At the DFT-r2SCAN level, an orthorhombic MnCuGa(301) slab (Imma, orthorhombic) shows a work function of 4.4 eV.